compound	case	functional	remark	result
isolated Ge⁰–Sn⁰ atom pair	lowest state found, referenced to the free atoms	scalar-relativistic Hartree-Fock	not checked against measurements	interaction potential at an internuclear distance of 0.7 Å 770.5 eV; interaction potential at an internuclear distance of 0.8 Å 476.3 eV; interaction potential at an internuclear distance of 0.9 Å 291.6 eV; interaction potential at an internuclear distance of 1 Å 178.8 eV; interaction potential at an internuclear distance of 1.1 Å 111.6 eV; interaction potential at an internuclear distance of 1.2 Å 71.23 eV
amorphous In-Ga-O with In:Ga = 1:1	O atom (bonded to 3 In; to 4 In without the defect; 2.58 Å from the defect) at an O vacancy holding one H (charge +1; as H on metal; the missing O was bonded to 4 In; nearest metals In at 2.2 Å, In at 2.3 Å, In at 2.4 Å, In at 2.5 Å and In at 3.7 Å)	DFT (r2SCAN)	not checked against measurements; a learned potential made the glass; without the cell's charged background, about 0.2 eV higher per unit of positive charge; with the core hole its sign may differ	initial-state ΔBE(O 1s) vs. the O mean in the defect-free film -0.38 eV; initial-state chemical shift of the O 1s XPS binding energy from the same atom's defect-free value -0.40 eV